Computed values

r2SCAN molecular dynamics predicts that one impact of a neutral 50 eV Ar atom on bare m-HfO2(-111) surface (θ = 75°, impact parameters 1.67 Å to Hf at 0.9 Å below the top and 1.94 Å to O at 0.4 Å below the top, T = 0 K, depth z positive into the slab from the highest host atom, z < 0 above it) (remark: one trajectory, not a mean) has a kinetic energy of the projectile (at 133.2 fs) of 47.42 eV.